Computed values

* CmAs, thin film exposing the (001) face, about 12 Å thick, with Y for the outermost Cm: TM magnetic moment 1.7 μB per atom
* MoN3TaW (P3, trigonal): r²SCAN density of states within about 0.4 eV of the Fermi level 0.578 states/eV per atom
* MgNi3 (P63/mmc), (0001) surface, 6.2 Å film: DFT-LDA surface energy 2.0 J/m²
* BiCaCoLa2 (P4/mmm, tetragonal), neutral calcium antisite on the lanthanum site, 30-atom cell, from the pure elements: r²SCAN+rVV10 formation energy 0.5 eV